Compound & System & Method & Remark & Result \\
\hline
α-cristobalite SiO2(101) with 4.9 single silanols per nm² & reaction O-SiH2I* + N2O → O-SiHI(OH)* + N2 (oxidant's insertion; following O-H* + SiH2I2 → O-SiH2I* + HI; the grafted Si is bonded to one O of the surface), 1.63 nm² cell & HSE06-D3(BJ)//r2SCAN+rVV10 & - & calculated initial band gap E$_{g}$ of the thin slab with its surface states 6.29 eV; vacuum-aligned highest occupied eigenvalue of the initial slab -7.60 eV; slab ε$_{LUMO}$ referenced to the vacuum level (before reaction) -1.30 eV; calculated band gap of the thin slab at the transition state (surface states included) 2.90 eV; calculated thin-slab E$_{g}$ including surface states after reaction and desorption of any gaseous byproduct 6.54 eV; E$_{HOMO}$ − E$_{vac}$ of the slab after the reaction step with any gaseous product removed -7.93 eV \\
amorphous Si$_{3}$N$_{4}$ functionalized with NH$_{2}$ (4.3/nm²) and NH (4.3/nm²) & etch step (*N)Si(OH)3 + H2O(g) → *NH + Si(OH)4(g) (H2O breaking the last Si-N back bond; once the site has reacted with 2 H2O), at the Si that starts bonded to O at 1.63, O at 1.64, O at 1.64 and N at 1.71 Å, whose 1.71 Å bond breaks, 1.16 nm² cell & HSE06-D3(BJ)//r2SCAN+rVV10 & one patch of a glass that a learned potential made; one site of one small amorphous model; the surface is metastable, as it has a lower form & calculated energy gap E$_{g}$ of the thin slab with its surface states prior to the reaction 4.67 eV; pre-reaction highest occupied energy level of the slab with respect to vacuum -5.70 eV; position of the slab's lowest empty level prior to reaction, with the vacuum level set to zero -1.03 eV \\